We ran PBEsol on Pr2AlGe4 (Pnma) (remark: 4f moments left out) and found that its net magnetic moment is 0.00 μB per atom.
We ran r²SCAN on monoclinic BeB2O4 (P2_1/c) and found that its net magnetic moment is 0.00 μB per atom.
We ran r2SCAN+U on triclinic V11SiO24 (P-1) and found that its net magnetic moment is 0.31 μB per atom.
When cubic TiMg3O4 (Pm-3m) is calculated with r²SCAN, the net magnetic moment is 0.00 μB per atom.
We ran r²SCAN on trigonal Bi3O3S (P-31m) and found that its net magnetic moment is 0.00 μB per atom.
We ran r²SCAN on monoclinic Ga4ZnTaHfGe (P2) and found that its net magnetic moment is 0.00 μB per atom.
We ran r²SCAN on orthorhombic CoTaMgB6 (Pmma) and found that its net magnetic moment is 0.00 μB per atom.
When cubic YSr7O8 (Fm-3m) is calculated with r2SCAN+rVV10, the net magnetic moment is 0.00 μB per atom.